DFT results

With RPBE at r²SCAN's lattice, we obtain for a complex of La on the Hf site and C on the O site in monoclinic HfO2 (charge 0, at a 4-fold site of O, C1 symmetry, local vibrational mode: the 2nd highest of 2, an asymmetric Hf-C-Hf stretch) (remark: its lab check passed, but had no case like this; may lie within the host's longitudinal optical band) a harmonic frequency of 820 cm⁻¹. Calculations on a complex of Mg on the Si site and B on the Si site in 4H-SiC (4H polytype, charge -1, C1 symmetry, local vibrational mode: the 2nd highest of 3, in a phonon gap) with HSE06 at r²SCAN's lattice (remark: its lab check passed, but had no case like this; the ground state's spin is unsure) yield a harmonic frequency of 700 cm⁻¹. Calculations on the band of the O-H stretch of weakly hydrogen-bonded OH bonded to Al (one mode per cell) at the reacting site after the step O-H* + HfCl4 → O-HfCl3* + HCl on AlN(10-10), with one OH on each top Al and one H on each top N (0.9 nm² cell) with HSE06-D3(BJ) (remark: the product may have lower forms) yield a harmonic vibrational frequency of 3885 cm⁻¹. With GGA-PBEsol, we obtain for the band of the bend of SiH bonded to three Mo (the higher in wavenumber of 2 such; one mode per cell) at the reacting site after the step SiH4 → SiH3* + H* on bare Mo(110) (1.1 nm² cell) (remark: such values missed their lab check in r2SCAN+rVV10; the product may have lower forms) a harmonic vibrational frequency of 616 cm⁻¹.